Within r2SCAN+rVV10, ZrSnO3 (space group R-3) is found to have a Λ50 at 300 K (phonon BTE, r2SCAN) of 117.5 nm, an average lattice thermal conductivity κL at 300 K without isotope scattering (Boltzmann transport equation, r2SCAN) of 11.15 W/(m·K), a four-phonon scattering fraction for heat-carrying modes at 300 K from the Boltzmann transport equation with r2SCAN of 5.3 % and a κL enhancement of the isotopically pure crystal over natural abundance at 300 K in r2SCAN with van der Waals interactions of 1.56 %.